formula  symmetry  case  functional  remark  result  experimental value
SnPt2Se6  P-31m  -  r²SCAN+D3(BJ)  -  bulk modulus B_0 35 GPa  -
Pd12Au3Sb  P4/mmm  -  r²SCAN+SOC  -  density of electronic states g(E) within roughly 0.4 eV on either side of the Fermi level 1.004 states/eV per atom  -
ordered Mg₀.₅Zn₀.₅O  -  (001)-oriented film, ~12 Å slab cut parallel to {110} of the cubic parent structure, with Cu occupying the outermost Zn sites  LDA  doubtful: the run may have ended in a false, metastable or unconverged electronic or spin state  total magnetic moment per atom 0.00 μB per atom  -
(010)-oriented MnFe₂Co₃ surface  Cmmm  slab thickness = 8.0 Å  SOGGA  -  total magnetic moment per atom 2.17 μB per atom  -
Pb₆Se₅  C2/m  -  GGA-PBEsol  -  min. optical phonon freq. at Γ (imag. as negative) 26.69 cm-1  -
Ag₇Al₃  P1̄  -  optB88-vdW  doubtful: it includes the strain energy of another functional's geometry  formation energy -0.04 eV per atom  -
(110)-oriented MnFe₃PtNi₃ surface  P4mm  slab thickness = 9.2 Å  HSE  -  total magnetic moment per atom 2.07 μB per atom  -
Co₂PtNi₃  Amm2  -  PET-OMat-S (machine-learned potential)  -  G_H 81.38 GPa; Young's modulus (Voigt–Reuss–Hill average) 213.3 GPa; Poisson's ratio from the Hill-averaged bulk and shear moduli 0.310; longitudinal sound speed in the polycrystalline material 5.074 km s⁻¹; S-wave velocity of the polycrystalline material 2.660 km s⁻¹; Debye temperature Θ_D from the average sound velocity 389.4 K  -
Ca2Sn2AsP  P4mm  (110) surface, 11.8 Å film  GGA-PBEsol  -  vacuum work function 3.91 eV  -
LaPdGa2Si  Imm2  (100) surface, 6.3 Å film  GGA-PBEsol  -  surface energy per unit area 1.33 J/m²  -
Cu₂Al₄AsPSe₄  C222  -  r²SCAN  -  average volume per atom 21.6 Å³/atom  -
ordered In₀.₅Ga₀.₅P  Cmmm  -  GGA-PBEsol  -  calculated electronic band gap 1.08 eV  In0.5Ga0.5P (phase not stated): band gap 1.8 eV